When HfZrSi2Se2 (Imma) is calculated with PBE (remark: doubtful: it includes the strain energy of another functional's geometry), the mixing energy relative to ZrSiSe and HfSiSe in the P4/nmm structure is -0.157 meV per atom.
When HfZr3Si4Se4 (I4mm) is calculated with PBE (remark: doubtful: it includes the strain energy of another functional's geometry), the mixing energy relative to ZrSiSe and HfSiSe in the P4/nmm structure is 0.064 meV per atom.
When Hf3ZrSi4Se4 (I4mm) is calculated with PBE (remark: doubtful: it includes the strain energy of another functional's geometry), the mixing energy relative to ZrSiSe and HfSiSe in the P4/nmm structure is -1.348 meV per atom.